Calculated properties

crystal; symmetry; case; theory; remark; result
bare Pt(111); -; "Cl atom (in Cl3Si; bonded to Si, and to Pt of the surface) of reacted SiHCl3 (split into Cl3Si (on Pt) and H (on Pt)), coverage 0.94 per nm²"; r²SCAN+rVV10; other products may be lower; "bond length Cl-Si 2.11 Å; bond length Cl-Pt (to the surface) 2.71 Å; height above the adsorbate-free surface's top heavy atom 2.7 Å"
a-In-Ga-O (cation ratio In:Ga = 1:5); -; "Ga atom (bonded to 4 O; 2.64 Å from the defect) at interstitial H (charge -1; as a hydroxyl; nearest metals Ga at 2.5 Å, Ga at 2.5 Å, Ga at 2.6 Å, Ga at 2.6 Å and Ga at 3.0 Å)"; r²SCAN; "such values missed their lab check; a learned potential made the glass; metals trap two of the electrons, and in HSE06 such forms are almost never as stable as charge +1"; "quadrupole coupling C_Q of ⁷¹Ga -13.8 MHz; field-gradient asymmetry η 0.73"
10-cation-layer free-standing (010) slab of C2/m θ-Al2O3; -; 3 adsorbed H2O per face per 64 Å² surface unit cell, indices based on a 11.8 × 2.9 × 5.6 Å unit cell; r²SCAN+rVV10; not checked against measurements; "effective coordination number in cation layer 1 (counted from the surface, mean of both faces) 4.1; effective coordination number in cation layer 2 (counted from the surface, mean of both faces) 4.9; effective coordination number in cation layer 3 (counted from the surface, mean of both faces) 4.8; effective coordination number in cation layer 4 (counted from the surface, mean of both faces) 4.9; effective coordination number in cation layer 5 (counted from the surface, mean of both faces) 4.9"
OH⁻ attack on an InF2(H2O)-NHIn(OH)2(H2O) cluster representing InN with In–N bond rupture in aqueous medium; -; 3 more waters included explicitly, 1 mol dm⁻³ etchant, proceeds by hydrolysis; r²SCAN-D4/SMD//B3LYP-D4; "this method missed its lab check; the metal has fewer neighbors than in many solids, so may react far more easily than its film; the metal may hold too few waters; ωB97M-V's barriers on metals are below measured ones; forms with a further bridge, which can be much lower, were left out"; "Gibbs energy barrier at 25 °C (largest rise from the reactants or any minimum reached first) 58.5 kJ/mol; log10 of the Eyring rate per bond in s⁻¹ (25 °C, 1 mol/L of etchant) 2.5"
tetragonal MoB; I41/amd, no. 141; (101) surface orientation, [010] transport direction, no grain boundaries, purely diffuse surface scattering; r²SCAN + a Boltzmann size-effect model; "not checked against measurements; its bulk resistivity comes from a calculation that missed its lab check"; "thin-film resistivity at 295 K (5 nm thick) 22.2 μΩ cm; thin-film resistivity at 295 K (10 nm thick) 17.2 μΩ cm; thin-film resistivity at 295 K (20 nm thick) 14.5 μΩ cm"
diamond cubic Si; Fd-3m, no. 227; Sr_Si, q = +1, S = 1/2, Sr displaced from the lattice site; r²SCAN; rough, as its spin state depends on the k-points; displacement of Sr from the lattice site 0.98 Å
the gas-phase ligand exchange AlHCl2 + AlH3 → AlH2Cl + AlH2Cl; -; -; collision theory for hard spheres 5 Å across; "not checked against measurements; no saddle was found, and the real rate may be far lower"; "log10 of an upper bound on the rate constant in cm³ molecule⁻¹ s⁻¹ (100 °C, high-pressure limit) -9.4; log10 of an upper bound on the rate constant in cm³ molecule⁻¹ s⁻¹ (200 °C, high-pressure limit) -9.3; log10 of an upper bound on the rate constant in cm³ molecule⁻¹ s⁻¹ (300 °C, high-pressure limit) -9.3; log10 of an upper bound on the rate constant in cm³ molecule⁻¹ s⁻¹ (400 °C, high-pressure limit) -9.3"
amorphous ZnSnO3; -; reaction Zn-O + H2O → Zn-OH + H-O of one molecule with one Zn-O bond, at one 1.99 Å bond picked as typical, with the attacked Zn bonded to 4 O, and the leaving O to 4 Zn at angles of 90°, 109° and 113° to the bond; transition-state theory on r²SCAN+rVV10; "not checked against measurements; a learned potential made the glass; other bonds change too; includes the molecule's move from another atom, where it may react more easily; rough, as the saddle's unstable mode wasn't resolved; no tunnelling or back reaction"; "log10 of the prefactor in s⁻¹ (including the zero-point term, 25 °C) 13.9; log10 of the prefactor in s⁻¹ (including the zero-point term, 400 °C) 13.3; log10 of the prefactor in s⁻¹ (including the zero-point term, 900 °C) 13.1"
a-In-Zn-O (cation ratio In:Zn = 1:5); -; "O atom (neighbours Zn at 1.99 Å (which has 4 O), Zn at 2.01 Å (3 O), Zn at 2.02 Å (4 O), In at 2.19 Å (5 O); 2.57 Å from the defect) at an O vacancy with one H 3.3 Å away (charge 0; as H on metal; the missing O was bonded to 4 Zn; the metals nearest to the vacant site are In at 1.8 Å, Zn at 2.0 Å, Zn at 2.1 Å, In at 2.5 Å and Zn at 3.4 Å)"; LAK on r²SCAN geometries; "a learned potential made the glass; it may ionize in a larger cell; this form is never the stable one in HSE06"; "net s spin on the atom (in its PAW sphere) 0.008 electrons; net p spin on the atom (in its PAW sphere) 0.057 electrons"
amorphous Ga-Zn oxide (Ga:Zn = 1:1); -; "O atom (neighbours Ga at 1.83 Å (which has 4 O), Zn at 1.95 Å (4 O), Zn at 1.96 Å (4 O); 3.17 Å from the defect) at an O vacancy holding one H (charge -1; as H on metal; the missing O was bonded to 2 Ga and 1 Zn; nearest metals Ga at 1.8 Å, Ga at 1.8 Å, Zn at 2.4 Å, Zn at 3.0 Å and Zn at 3.3 Å)"; LAK on r²SCAN geometries; "such values missed their lab check; a learned potential made the glass; metals trap two of the electrons; the sign means little, as η is near 1"; "quadrupole coupling C_Q of ¹⁷O -2.21 MHz; field-gradient asymmetry η 0.92"
α-GaN; -; Ir_i, charge +2, spin 1/2, about Cs symmetry, nucleus: N with 1 Ir at 1.74 Å and 2 Ga at 1.90 to 2.12 Å, 1.74 Å from the atom with the most spin; PBEsol on HSE06 geometries; this charge is never the stable one; "isotropic ¹⁴N hyperfine coupling a 8.20 MHz; axial ¹⁴N hyperfine coupling b (A∥ = a + 2b) 14.6 MHz; net spin on the atom (in its Voronoi cell) 0.292 electrons"
cubic Zn4SeS3; P-43m, no. 215; Ni_i, atomically ordered alloy, growth limit most favourable to defect formation, nickel chemical potential of 0 eV measured from the element; r²SCAN with HSE06 band edges; "a lower state may be missing; not checked against measurements"; "formation energy with Fermi level at valence band top (charge +2) -0.03 eV; formation energy with Fermi level at valence band top (charge +1) 0.50 eV; formation energy with Fermi level at valence band top (charge 0) 2.03 eV; formation energy with Fermi level at valence band top (charge -1) 5.54 eV; formation energy with Fermi level at valence band top (charge -2) 8.93 eV; formation energy with Fermi level in mid gap 2.01 eV"
clean In0.5Ga0.5As(110) surface; -; "surface In atom (bonded to 3 As, and to Cl of the adsorbate; 0.5 Å below the adsorbate-free surface's top heavy atom) beside intact adsorbed MoO2Cl2, areal coverage of 0.69 per square nanometer"; PBEsol ΔSCF on r²SCAN+rVV10 geometries; "its lab check passed, but had no case like this; the alloy is an ordered stand-in; its calibration, in a metal, may not carry over"; core-level In 3d5/2 binding energy (from the vacuum level of the adsorbate-free surface, calibrated to one measured line) 449.07 eV
Rh at the Cu Σ3 (111)[1-10] symmetric tilt GB (fcc); -; Γ = 1/0.66 atoms/nm²; GGA-PBEsol; only its sign in r2SCAN was checked against measurements; Rice-Wang change in the work of separation per solute atom (negative if embrittling) (solute at its most stable site on either fracture surface) 0.07 eV
bare rutile SnO2(110); -; ordered monolayer of the carboxylic acid C5H10O2 (R-COOH → RCOO* + H*, R = butyl, H* on a surface anion), 4.66 molecules per nm², 2 per cell; optB88-vdW on rev-vdW-DF2 geometries; "not checked against measurements; sensitive to the slab's thickness; not every molecule is bonded to the surface; protons moved, so the layer isn't quite the equation's product"; reaction energy per molecule (from the uncoated surface and the gas, negative if favourable) -2.30 eV
amorphous Na2Si2O5 network; -; reaction Na-O + HF → Na-F + H-O of one molecule with one Na-O bond, selected Na–O bond, r = 2.2 Å, low TS and product energy, Na (attacked) bound to 3 O, O (leaving) bound to 1 Si and 2 Na at 87° and 145° to the bond; r²SCAN+rVV10; "this method missed its lab check on reaction energies; a learned potential made the glass; other bonds change too; the search is unsure in glasses with a metal; the molecule falls apart with no barrier"; reaction energy (from the free gas and the empty glass, negative if favourable) -2.04 eV